First-principles data

crystal & symmetry & system & functional & remark & result \\
\hline
CdBr2 & - & sheet, on the lattice of CdCl2 & PBEsol & - & electron band mass 0.35 m₀ \\
In2AlNSb2 & C2/m, No. 12 & - & PET-MAD-S 1.6 (machine-learned potential) & without LO-TO splitting & highest Γ-point phonon frequency 1083 cm-1 \\